DFT results

hexagonal BN, Mg interstitial defect (Mg_i), using elemental reference phases for the atomic chemical potentials | HSE06 hybrid DFT (remark: a lower state may be missing; not checked against measurements) | midgap formation energy 3.02 eV | ground-state defect charge for EF − EV = Eg/2 2 e | defect formation energy of the +2 charge state for EF at the valence band edge -2.49 eV | defect formation energy of the +1 charge state for EF at the valence band edge 1.39 eV | defect formation energy of the 0 charge state for EF at the valence band edge 5.79 eV
tetragonal ZrO2, O-site N (N_O), using elemental reference phases for the atomic chemical potentials | r2SCAN with HSE06 band edges (remark: not checked against measurements) | midgap formation energy 4.54 eV | ground-state defect charge for EF − EV = Eg/2 -1 e
zinc-blende AlAs in F-43m, Zr on Al's site, with the pure elements as reservoirs | HSE06 hybrid DFT (remark: a hybrid suits this metal reservoir poorly; not checked against measurements) | midgap formation energy 0.80 eV | ground-state defect charge for EF − EV = Eg/2 1 e | defect formation energy of the +1 charge state for EF at the valence band edge -0.24 eV | defect formation energy of the 0 charge state for EF at the valence band edge 1.28 eV
CuAu-ordered GaAlAs2, Ga-site C (C_Ga), chemically ordered alloy, elemental reservoirs (Δμi = 0 for all species) | r2SCAN with HSE06 band edges (remark: not checked against measurements) | midgap formation energy 5.03 eV | ground-state defect charge for EF − EV = Eg/2 1 e
3C-SiC, C-site Sn (Sn_C), using elemental reference phases for the atomic chemical potentials | r2SCAN with HSE06 band edges (remark: not converged with the cell's size; not checked against measurements) | midgap formation energy 8.43 eV | ground-state defect charge for EF − EV = Eg/2 1 e
InN, N-site C (C_N), using elemental reference phases for the atomic chemical potentials | r2SCAN with HSE06 band edges (remark: an unsure finite-size correction; not checked against measurements) | midgap formation energy 3.38 eV | ground-state defect charge for EF − EV = Eg/2 0.00 e
C in Fd-3m, interstitial Ar, with the pure elements as reservoirs | r2SCAN with HSE06 band edges (remark: a lower state may be missing; not checked against measurements) | midgap formation energy 27.71 eV | ground-state defect charge for EF − EV = Eg/2 0.00 e
2H-MoS2 in P63/mmc, interstitial Ta, with the pure elements as reservoirs | r2SCAN+rVV10 with HSE06 band edges (remark: a lower state may be missing; not checked against measurements) | midgap formation energy 3.42 eV | ground-state defect charge for EF − EV = Eg/2 2 e
sinoite (Si2ON2), Ta interstitial defect (Ta_i), using elemental reference phases for the atomic chemical potentials | r2SCAN with HSE06 band edges (remark: a lower state may be missing; an unsure finite-size correction; not checked against measurements) | midgap formation energy 6.32 eV | ground-state defect charge for EF − EV = Eg/2 2 e
bixbyite In2O3, In-site Ga (Ga_In), Wyckoff site 8a, coordination number 6 with O ligands, mean distance 2.18 Å, each chemical potential equal to the energy per atom of the pure element | rev-vdW-DF2 with HSE06 band edges (remark: not checked against measurements) | midgap formation energy -0.48 eV | ground-state defect charge for EF − EV = Eg/2 0.00 e
HfZrO4 in P-1, Au on Hf's site, an ordered alloy, with the pure elements as reservoirs | HSE06 hybrid DFT (remark: a hybrid suits this metal reservoir poorly; not checked against measurements) | midgap formation energy 11.84 eV | ground-state defect charge for EF − EV = Eg/2 -1 e | defect formation energy of the +1 charge state for EF at the valence band edge 11.81 eV | defect formation energy of the -1 charge state for EF at the valence band edge 14.56 eV | defect formation energy of the -2 charge state for EF at the valence band edge 17.90 eV | defect formation energy of the -3 charge state for EF at the valence band edge 21.39 eV
AlN, Al-site Na (Na_Al), using elemental reference phases for the atomic chemical potentials | rev-vdW-DF2 with HSE06 band edges (remark: not converged with the cell's size; not checked against measurements) | midgap formation energy 5.44 eV | ground-state defect charge for EF − EV = Eg/2 -2 e
rhombohedral AlF3, Al-site C (C_Al), using elemental reference phases for the atomic chemical potentials | r2SCAN with HSE06 band edges (remark: not checked against measurements) | midgap formation energy 13.81 eV | ground-state defect charge for EF − EV = Eg/2 1 e
zinc-blende CdS, F interstitial defect (F_i), using elemental reference phases for the atomic chemical potentials | rev-vdW-DF2 with HSE06 band edges (remark: a lower state may be missing; not checked against measurements) | midgap formation energy -1.89 eV | ground-state defect charge for EF − EV = Eg/2 -1 e
cristobalite-like GeSe2 in I-42d, Ge-site C (C_Ge), using elemental reference phases for the atomic chemical potentials | rev-vdW-DF2 with HSE06 band edges (remark: not checked against measurements) | midgap formation energy 3.05 eV | ground-state defect charge for EF − EV = Eg/2 0.00 e
α-SnO, Sn-site P (P_Sn), using elemental reference phases for the atomic chemical potentials | r2SCAN+rVV10 with HSE06 band edges (remark: an unsure finite-size correction; not checked against measurements) | midgap formation energy 0.94 eV | ground-state defect charge for EF − EV = Eg/2 1 e
HfO2 in P42/nmc, H on O's site, with the pure elements as reservoirs | HSE06 hybrid DFT (remark: not checked against measurements) | midgap formation energy 3.25 eV | ground-state defect charge for EF − EV = Eg/2 3 e | defect formation energy of the +3 charge state for EF at the valence band edge -6.22 eV | defect formation energy of the +1 charge state for EF at the valence band edge 0.41 eV
alpha-Ga2O3 in R-3c, Ga-site B (B_Ga), using elemental reference phases for the atomic chemical potentials | r2SCAN with HSE06 band edges (remark: not checked against measurements) | midgap formation energy 0.39 eV | ground-state defect charge for EF − EV = Eg/2 0.00 e
GeSi3 in P-4m2, Ge-site Bi (Bi_Ge), chemically ordered alloy, elemental reservoirs (Δμi = 0 for all species) | r2SCAN with HSE06 band edges (remark: not checked against measurements) | midgap formation energy 1.38 eV | ground-state defect charge for EF − EV = Eg/2 1 e
anatase TiO2, Ti-site Si (Si_Ti), using elemental reference phases for the atomic chemical potentials | HSE06 hybrid DFT (remark: a hybrid suits this metal reservoir poorly; not checked against measurements) | midgap formation energy 2.12 eV | ground-state defect charge for EF − EV = Eg/2 0.00 e | defect formation energy of the 0 charge state for EF at the valence band edge 2.12 eV
Dy2O3 in Ia-3, P interstitial defect (P_i), using elemental reference phases for the atomic chemical potentials | rev-vdW-DF2 with HSE06 band edges (remark: a lower state may be missing; an unsure finite-size correction; the guest's 4f shell is frozen; not checked against measurements) | midgap formation energy 2.53 eV | ground-state defect charge for EF − EV = Eg/2 3 e
wurtzite ZnO in P63mc, Cu on Zn's site, with the pure elements as reservoirs | rev-vdW-DF2 with HSE06 band edges (remark: not checked against measurements) | midgap formation energy 2.62 eV | ground-state defect charge for EF − EV = Eg/2 0.00 e
GaN, Ga-site Pb (Pb_Ga), using elemental reference phases for the atomic chemical potentials | HSE06 hybrid DFT (remark: not checked against measurements) | midgap formation energy 3.78 eV | ground-state defect charge for EF − EV = Eg/2 1 e | defect formation energy of the +1 charge state for EF at the valence band edge 2.17 eV
C-type Y2O3, Mg interstitial defect (Mg_i), using elemental reference phases for the atomic chemical potentials | rev-vdW-DF2 with HSE06 band edges (remark: a lower state may be missing; not checked against measurements) | midgap formation energy 0.11 eV | ground-state defect charge for EF − EV = Eg/2 2 e